{"formula": "perovskite KTaO3", "xc": "LDA", "density [g/cm³]": 7.156, "mean distance to the nearest neighbour [Å]": 2.145, "lattice constant a [Å]": 3.962, "mean distance from the K site to its 3 nearest neighbours [Å]": 2.802, "experiment": "density = 7.013 g/cm³ (perovskite type, X-ray cell volume), a = 3.989 Å (single crystal)"}
{"formula": "In5Ga2NAs6", "sg": "R3m, No. 160", "xc": "PBEsol", "density [g/cm³]": 5.653, "mean distance to the nearest neighbour [Å]": 2.464, "lattice constant a [Å]": 4.109, "lattice constant c [Å]": 70.94, "mean distance from the N site to its 4 nearest neighbours [Å]": 2.357}
{"formula": "CoIrNi2Ge4", "sg": "Pm, No. 6", "xc": "PBEsol", "density [g/cm³]": 10.01, "mean distance to the nearest neighbour [Å]": 2.358, "lattice constant a [Å]": 5.313, "lattice constant b [Å]": 3.479, "lattice constant c [Å]": 5.915, "β of the conventional cell [°]": 90.02}
{"formula": "W3CoGe2Si6", "sg": "C2/m", "xc": "PBE", "density [g/cm³]": 9.307, "mean distance to the nearest neighbour [Å]": 2.570, "lattice constant a [Å]": 8.571, "lattice constant b [Å]": 3.283, "lattice constant c [Å]": 12.38, "β of the conventional cell [°]": 108.8}
{"formula": "Na4Hg2SbAs", "sg": "Amm2, No. 38", "xc": "PBE", "density [g/cm³]": 5.365, "mean distance to the nearest neighbour [Å]": 3.051, "lattice constant a [Å]": 5.777, "lattice constant b [Å]": 9.037, "lattice constant c [Å]": 8.180, "mean distance from the Hg site to its 4 nearest neighbours [Å]": 2.928}
{"formula": "TaC", "sg": "P6_3/mmc, No. 194", "xc": "r2SCAN", "density [g/cm³]": 12.30, "mean distance to the nearest neighbour [Å]": 2.132, "lattice constant a [Å]": 3.692, "lattice constant c [Å]": 4.415, "shortest distance from Ta to another atom [Å]": 2.132, "experiment": "TaC (NaCl type, Fm-3m): density = 14.5 g/cm³ (X-ray density)"}
{"formula": "Au2IBr", "sg": "I4_1md, No. 109", "xc": "PBE+D3(BJ)", "density [g/cm³]": 8.082, "mean distance to the nearest neighbour [Å]": 2.476, "lattice constant a [Å]": 7.214, "lattice constant c [Å]": 9.488, "mean distance from the I site to its 2 nearest neighbours [Å]": 2.562}
{"formula": "AuSb3", "sg": "P4/mmm, No. 123", "xc": "PBEsol", "density [g/cm³]": 8.884, "mean distance to the nearest neighbour [Å]": 2.768, "lattice constant a [Å]": 2.998, "lattice constant c [Å]": 11.69, "mean distance from the Sb site to its first shell of neighbours [Å]": 2.960}
{"formula": "TiZr2NbSi4", "sg": "Pmm2", "xc": "PBEsol", "density [g/cm³]": 5.493, "mean distance to the nearest neighbour [Å]": 2.613, "lattice constant a [Å]": 3.682, "lattice constant b [Å]": 7.453, "lattice constant c [Å]": 4.798, "mean distance from the Nb site to its 10 nearest neighbours [Å]": 2.783}
{"formula": "Hf3NbN4", "sg": "Cmmm, No. 65", "xc": "PBEsol", "density [g/cm³]": 12.69, "mean distance to the nearest neighbour [Å]": 2.225, "lattice constant a [Å]": 6.334, "lattice constant b [Å]": 8.950, "lattice constant c [Å]": 3.159, "mean distance from the Hf site to its 6 nearest neighbours [Å]": 2.230}
{"formula": "Ni5Al3", "sg": "Cmmm, No. 65", "xc": "PBEsol", "density [g/cm³]": 6.866, "mean distance to the nearest neighbour [Å]": 2.427, "lattice constant a [Å]": 6.574, "lattice constant b [Å]": 7.393, "lattice constant c [Å]": 3.727, "mean distance from the Al site to its 12 nearest neighbours [Å]": 2.539, "experiment": "density = 6.7 g/cm³"}
{"formula": "Ga2InBP4", "sg": "Pm", "xc": "PBEsol", "density [g/cm³]": 4.278, "mean distance to the nearest neighbour [Å]": 2.190, "lattice constant a [Å]": 6.244, "lattice constant b [Å]": 3.712, "lattice constant c [Å]": 6.514, "β of the conventional cell [°]": 90.13}
{"formula": "PdCoSi2", "sg": "P4/mmm, No. 123", "xc": "PBE", "density [g/cm³]": 7.363, "mean distance to the nearest neighbour [Å]": 2.481, "lattice constant a [Å]": 2.832, "lattice constant c [Å]": 6.228, "mean distance from the Pd site to its 14 nearest neighbours [Å]": 2.776}
{"formula": "Ba3ZrPb2O9", "sg": "P-3m1, No. 164", "xc": "PBEsol", "density [g/cm³]": 7.705, "mean distance to the nearest neighbour [Å]": 2.276, "lattice constant a [Å]": 5.997, "lattice constant c [Å]": 7.347, "mean distance from the Pb site to its 6 nearest neighbours [Å]": 2.146}
{"formula": "LiCuIn2Se4", "sg": "I-4, No. 82", "xc": "PBEsol", "density [g/cm³]": 5.159, "mean distance to the nearest neighbour [Å]": 2.463, "lattice constant a [Å]": 5.819, "lattice constant c [Å]": 11.71, "mean distance from the Cu site to its 4 nearest neighbours [Å]": 2.397}
{"formula": "AlBP2", "sg": "P-6m2, No. 187", "xc": "PBE+D3(BJ)", "density [g/cm³]": 2.081, "mean distance to the nearest neighbour [Å]": 2.096, "lattice constant a [Å]": 3.630, "lattice constant c [Å]": 6.975, "mean distance from the P site to its 3 nearest neighbours [Å]": 2.096}
{"formula": "In2B2P3Sb", "sg": "Cmm2, No. 35", "xc": "PBEsol", "density [g/cm³]": 5.043, "mean distance to the nearest neighbour [Å]": 2.160, "lattice constant a [Å]": 6.492, "lattice constant b [Å]": 7.505, "lattice constant c [Å]": 6.298, "mean distance from the B site to its 4 nearest neighbours [Å]": 2.078}
{"formula": "GeSn4", "sg": "R-3m, No. 166", "xc": "PBEsol", "density [g/cm³]": 5.608, "mean distance to the nearest neighbour [Å]": 2.722, "lattice constant a [Å]": 4.507, "lattice constant c [Å]": 55.30, "mean distance from the Sn site to its 4 nearest neighbours [Å]": 2.778}
{"formula": "B2 TiCo", "xc": "PBE", "density [g/cm³]": 6.695, "mean distance to the nearest neighbour [Å]": 2.582, "lattice constant a [Å]": 2.981, "mean distance from the Co site to its 8 nearest neighbours [Å]": 2.582, "experiment": "a = 2.988 Å (cubic)"}
{"formula": "α-quartz SiO2", "sg": "P3221", "xc": "PBEsol", "density [g/cm³]": 2.578, "mean distance to the nearest neighbour [Å]": 1.621, "lattice constant a [Å]": 4.958, "lattice constant c [Å]": 5.452, "mean distance from the Si site to its 4 nearest neighbours [Å]": 1.623, "experiment": "density = 2.648 g/cm³ (quartz, single crystal, 298 K), a = 4.913, c = 5.405 Å (alpha quartz, 298 K, X-ray powder diffraction)"}
{"formula": "LuSBr", "sg": "Pmmn, No. 59", "xc": "rev-vdW-DF2", "density [g/cm³]": 5.776, "mean distance to the nearest neighbour [Å]": 2.683, "lattice constant a [Å]": 3.923, "lattice constant b [Å]": 5.257, "lattice constant c [Å]": 7.999, "mean distance from the Lu site to its 6 nearest neighbours [Å]": 2.691, "experiment": "density = 5.67 g/cm³ (FeOCl type, X-ray density)"}
{"formula": "Sr2HfTiO6", "sg": "P4mm, No. 99", "xc": "PBE", "density [g/cm³]": 6.234, "lattice constant a [Å]": 4.042, "lattice constant c [Å]": 8.114, "mean distance from the Hf site to its 6 nearest neighbours [Å]": 2.057}
{"formula": "Al8Te4Se3S", "sg": "P3m1, No. 156", "xc": "r2SCAN+D3(BJ)", "density [g/cm³]": 3.756, "mean distance to the nearest neighbour [Å]": 2.529, "lattice constant a [Å]": 3.890, "lattice constant c [Å]": 33.57, "mean distance from the Al site to its 4 nearest neighbours [Å]": 2.549}
{"formula": "SnGe", "sg": "P6_3mc, No. 186", "xc": "PBE", "density [g/cm³]": 5.324, "mean distance to the nearest neighbour [Å]": 2.683, "lattice constant a [Å]": 4.382, "lattice constant c [Å]": 7.177, "shortest distance from Sn to another atom [Å]": 2.683}
{"formula": "InSb3SeTe5", "sg": "Cm", "xc": "PBE+D3(BJ)", "density [g/cm³]": 6.680, "mean distance to the nearest neighbour [Å]": 2.862, "lattice constant a [Å]": 15.40, "lattice constant b [Å]": 4.279, "lattice constant c [Å]": 9.029, "β of the conventional cell [°]": 90.13}
{"formula": "MnFePdNi", "sg": "Pmmm, No. 47", "xc": "PBE", "density [g/cm³]": 8.705, "mean distance to the nearest neighbour [Å]": 2.628, "lattice constant a [Å]": 3.644, "lattice constant b [Å]": 3.786, "lattice constant c [Å]": 3.814, "mean distance from the Fe site to its 12 nearest neighbours [Å]": 2.651}
{"formula": "HfSi2", "sg": "Fm-3m, No. 225", "xc": "r2SCAN", "density [g/cm³]": 6.434, "mean distance to the nearest neighbour [Å]": 2.699, "lattice constant a [Å]": 6.234, "shortest distance from Hf to another atom [Å]": 2.699, "experiment": "HfSi2 (Cmcm): density = 8.03 g/cm³ (theoretical density)"}
{"formula": "Pb2Cd2SeTe3", "sg": "Pmmm, No. 47", "xc": "r2SCAN", "density [g/cm³]": 7.573, "mean distance to the nearest neighbour [Å]": 3.061, "lattice constant a [Å]": 4.373, "lattice constant b [Å]": 6.296, "lattice constant c [Å]": 8.770, "mean distance from the Cd site to its 6 nearest neighbours [Å]": 3.114}
{"formula": "Au4PbBi", "sg": "F-43m", "case": "+0.8% biaxial strain in the (001) plane", "xc": "PBE", "density [g/cm³]": 14.89, "mean distance to the nearest neighbour [Å]": 3.020, "shortest distance from Au to its first shell of neighbours [Å]": 2.863, "longest distance from Au to its first shell of neighbours [Å]": 2.895, "strain normal to the (001) plane [%]": -1.314}
{"formula": "Ba2TiSnO6", "sg": "Fm-3m", "case": "+1.6% biaxial strain in the (001) plane", "xc": "PBEsol", "density [g/cm³]": 6.586, "mean distance to the nearest neighbour [Å]": 2.166, "shortest distance from Ti to its first shell of neighbours [Å]": 1.948, "longest distance from Ti to its first shell of neighbours [Å]": 2.004, "strain normal to the (001) plane [%]": -1.018}
{"formula": "Nb2Se5", "sg": "I4/mmm", "xc": "PBE", "density [g/cm³]": 3.421, "mean distance to the nearest neighbour [Å]": 2.456, "lattice constant a [Å]": 6.839, "lattice constant c [Å]": 12.05, "mean distance from the Se site to its 2 nearest neighbours [Å]": 2.476}
{"formula": "Zr4C3N", "sg": "Pm-3m, No. 221", "xc": "PBEsol", "density [g/cm³]": 6.918, "mean distance to the nearest neighbour [Å]": 2.318, "lattice constant a [Å]": 4.635, "mean distance from the Zr site to its 6 nearest neighbours [Å]": 2.318}